DFT results

compound & symmetry & system & functional & ionization potential [eV] \\
\hline
(11-20)-oriented AlH$_{3}$ surface & R-3c & 4.4 Å film & GGA-PBEsol & 6.31 \\